{"formula": "amorphous InGaZnO4 (cooled at 3 K/ps)", "case": "O atom (neighbours Zn at 1.92 Å (which has 4 O), Zn at 1.94 Å (4 O), Zn at 2.12 Å (4 O), In at 2.12 Å (5 O)), defect-free, quenched sample 4, 1 eV broadening, energy scale calibrated to ZnO's measured peak", "xc": "r²SCAN with a full core hole", "remark": "such values missed their lab check; a learned potential made the glass", "O K-edge onset energy (σ = 0.25 Mb) [eV]": 532.24, "absorption-weighted mean photon energy ⟨E⟩ at the O K edge from 528 to 548 eV [eV]": 538.72, "O K-edge absorption peak energy (single peak) [eV]": 534.4}